First-principles data

According to PBEsol, MnP-type NiGe (100) (slab thickness = 10.8 Å) (remark: doubtful) has an average DOS within approximately ±0.2 eV of the Fermi level of 0.444 states/eV per atom.

According to PBE, a neutral Si vacancy (4-fold site) in GeSi5N8 (R-3m) (28-atom cell) has a calculated widest band gap in the vicinity of the Fermi level of 2.063 eV and a calculated energy of the lowest unoccupied state relative to the highest occupied state of 0.000 eV.

According to PBEsol, a 2D sheet of MgCdHg₂Br₈ (remark: doubtful: it includes the strain energy of another functional's geometry) has a mixing energy relative to isostructural CdHgBr₄ and MgHgBr₄ sheets of 0.932 meV/atom.

According to PBE, ordered Sn₀.₇₅Si₀.₂₅O₂ (Cmmm, No. 65) has a lattice constant a of 6.607 Å, a unit cell dimension b of 6.622 Å and a c lattice constant of 6.229 Å.

According to PBEsol, Fe₆Co₅Ni (Pmmm, No. 47) has an average DOS within approximately ±0.4 eV of the Fermi level of 0.995 states/eV per atom, a near-EF spin polarization of -68.98 % and a maximum local spin moment of 2.717 Bohr magnetons.

According to LDA, SnPbSe2 (P4/mmm) (remark: doubtful: it includes the strain energy of another functional's geometry) has an enthalpy of mixing ΔH_mix from the Fm3̄m end members PbSe and SnSe of 3.093 meV/atom.

At the r²SCAN level, a neutral Br-on-Cl antisite defect in a sheet of Ti₂N₂ClBr (supercell of 24 atoms) (remark: doubtful) shows an electron affinity χ of 5.62 eV.

At the PBE+D3(BJ) level, HfZrSnSe₆ (P3m1, No. 156) shows a lattice constant a of 3.765 Å and a c lattice constant of 18.16 Å.

According to PBEsol, ScTaO₄ (010) (P1̄, No. 2) (slab thickness = 15.3 Å) has an E_vac − E_VBM of 3.66 eV.

According to optB86b-vdW, β-Sn (100) (I4₁/amd, No. 141) (slab thickness = 11.7 Å) has a work function φ of 4.14 eV. Experimentally, the (100) surface of Sn (I41/amd) has a work function of 4.4 eV ((100) face).

At the LDA level, a (001) film of AuCu5 (about 13 Å thick ({111} on the underlying cubic axes)) shows a work function φ of 5.10 eV.

According to HSE06@PBE, HInO₂ (100) (Pmn2₁, No. 31) (slab thickness = 6.7 Å) has an electron affinity χ of 4.92 eV.

According to vdW-DF-cx, Hf₂MoWO₁₀ (Cm, No. 8) (remark: doubtful: it includes the strain energy of another functional's geometry) has a heat of formation of -2.78 eV atom⁻¹.

According to SevenNet-l3i5 (machine-learned potential), ZrTiH2 (Pm) has an atomic volume of 11.7 Å³/atom.

At the LDA level, a 2D sheet of α-ZrNI (Pmmn, No. 59) (1 layer thick) (remark: doubtful) shows a hole eff. mass (directional harmonic avg.) of 0.287 m0.

At the PBE level, Sr₄As₂O (100) (I4/mmm, No. 139) (slab thickness = 4.9 Å) shows a mean NN distance of 2.747 Å, a slab thickness d between the centres of the outermost atoms of 2.764 Å and a minimum interatomic distance of 2.442 Å.

According to PBE+D3(BJ), a neutral Se-on-Te antisite defect (next to 3 In) in In₃GaTe₂Se₂ (P3m1, No. 156) (supercell of 32 atoms) has an average nearest-neighbor outward relaxation at the defect site of -0.053 Å and a greatest distance moved by any host atom of 0.053 Å.

At the mBJ level, ZnSiN2 (R-3m) shows a calculated widest band gap in the vicinity of the Fermi level of 3.651 eV and a calculated energy of the lowest unoccupied state relative to the highest occupied state of 3.651 eV.

At the PBE+D3 level, wurtzite AlN (P63mc) (remark: doubtful: it includes the strain energy of another functional's geometry) shows a heat of formation of -1.53 eV atom⁻¹. Experiment gives it a formation enthalpy of -76.5 kcal/mol (298 K).

At the r²SCAN level, Mg₄PbP₂As₂ (P4/mmm, No. 123) shows a lattice constant a of 4.395 Å and a c lattice constant of 11.43 Å.

According to LDA, the (11-20) surface of HfTaC2 (R-3m) (7.9 Å film) has a surface energy per unit area of 3.91 J m-2.

According to r²SCAN, a neutral Bi-on-Sb antisite defect in BiSbSe₃ (R3m, No. 160) (biaxially strained by -0.5% in the (0001) plane, supercell of 35 atoms, pure-element chemical potentials) (remark: doubtful: it includes the strain energy of another functional's geometry) has an energy of formation of -0.39 eV.

According to r²SCAN, a neutral Al vacancy (next to 9 Al and 3 Mo) in MoAl₅ (R3̄c, No. 167) (supercell of 48 atoms) has an average DOS within approximately ±0.4 eV of the Fermi level of 0.191 states/eV per atom.

At the LDA level, Na substituting for Pb in Sn₃PbSe₄ (Pm3̄m, No. 221) (1 out of 4) shows a calculated energy of the lowest unoccupied state relative to the highest occupied state of 0.000 eV.